Calculated properties

1. tetragonal La2Pt3InGe4 (P-4m2), neutral La-on-Pt antisite defect (LaPt) (4-fold site), vs. pure elements, 30 atoms/cell: r2SCAN+SOC (remark: doubtful: it includes the strain energy of another functional's geometry) energy of formation 2.16 eV
2. triclinic Cu3AgSi2S2Se4 (P1): PET-OMAD-S (machine-learned potential) shear sound speed (polycrystalline) 2.211 km s⁻¹, Debye temperature derived from elastic moduli 272.9 K
3. tetragonal disilicon carbide (I-4m2): r2SCAN D(E) averaged from about 0.4 eV below to about 0.4 eV above EF 0.112 states/eV per atom
4. perovskite Ti3AlC, Ga replacing Al (GaAl), site fraction 1/8: r2SCAN+rVV10+SOC substitution energy -0.23 eV
5. Nb5Ge3 (Fmmm), Ir substituting for Ge (10-fold site), 1 in 12: PBEsol D(E) averaged from about 0.4 eV below to about 0.4 eV above EF 0.478 states/eV per atom
6. tetragonal Rb2ZrCl4Br2 (1 0 1) surface (I4/m), thickness t = 6.0 Å: HSE12 E_vac − E_VBM 7.93 eV
7. tetragonal Sc5Ir4In (1 1 0) surface (P4/mmm), thickness t = 4.4 Å: optB88-vdW (remark: doubtful: it includes the strain energy of another functional's geometry) surface energy 1.73 J m⁻²
8. cubic MgYAuAg (1 1 0) surface (F-43m), thickness t = 7.3 Å: r2SCAN surface energy 1.01 J m⁻²
9. rhombohedral Sc4RhPd2Ga (10-10) surface (R-3m), thickness t = 6.7 Å: HISS electron work function 3.43 eV
10. rhombohedral Co3Sn4 (R-3m): PET-OMat-S (machine-learned potential) K0 95 GPa
11. Ta4Mo3 (R-3m), (0001) surface, 6.5 Å film: PBEsol surface energy 3.23 J m⁻²
12. monoclinic Cs2HfCl4Br2 (C2/m): PET-MAD-S 1.6 (machine-learned potential) (remark: without LO-TO splitting) top zone-centre optical mode 309 cm⁻¹
13. SrHfO3 (Cmcm), Mg substituting for Sr (4-fold site), 1 in 8: PET-OMat-S+D3(BJ) (machine-learned potential) substitution energy 2.10 eV
14. roterbärite (CuPdBiSe3): rMS-RPBEl (remark: doubtful: it includes the strain energy of another functional's geometry) enthalpy of formation -0.22 eV per atom
15. cubic SrYPb6 (Fm-3m), Ga replacing Pb (GaPb), site fraction 1/24: PBEsol substitution energy 0.16 eV
16. GaAlSTe2 (Cc): HSE06 calculated bandgap 2.75 eV